Computed values

Crystal  Functional  E_vac − E_VBM [eV]
double perovskite Ca2InTaO6(1 0 0) surface  DFT-r2SCAN  6.00